Simulation summary

crystal	symmetry	case	functional	result
Cs2AgBiI2Br4	I4/mmm	-	r2SCAN meta-GGA	D_calc 4.893 g cm⁻³; mean nearest-neighbour distance 3.109 angstrom; lattice parameter a 8.092 angstrom; c 11.98 angstrom; mean Br–neighbor distance (2 nearest neighbors) 2.861 angstrom; mean I–neighbor distance (2 nearest neighbors) 2.996 angstrom
ZrPbO4	#109	-	DFT (PBEsol)	elastic Debye temperature θD 420.1 K
B2 PtAl (110)	-	8.6 Å thick layer	r2SCAN meta-GGA	mean nearest-neighbour distance 2.579 angstrom; distance between the top and bottom atomic planes of the slab 6.541 angstrom; shortest nearest-neighbor distance 2.518 angstrom
WMoCrC3	#174	Ti substitutional on Cr, 1/6 substitution	DFT (PBEsol)	near-Fermi-level density of states (DOS, window half-width ≈ 0.4 eV) 0.339 states/eV per atom
K4ThSe4	P-1	-	HSE06 hybrid DFT	lattice parameter a 4.516 angstrom; length of lattice vector b 8.149 angstrom; c 9.990 angstrom; D_calc 3.473 g cm⁻³; mean nearest-neighbour distance 3.050 angstrom; mean K–neighbor distance (4 nearest neighbors) 3.241 angstrom
Au5Cu3	P4/mmm	-	DFT (PBEsol)	bulk modulus K 171 GPa
W	#229	-	BEEF-vdW	near-Fermi-level density of states (DOS, window half-width ≈ 0.4 eV) 0.471 states/eV per atom
RbCN4HO	#2	-	r²SCAN50	calculated maximum bandgap in the neighbourhood of the Fermi energy 8.241 eV; calculated highest occupied to lowest unoccupied eigenvalue gap 8.241 eV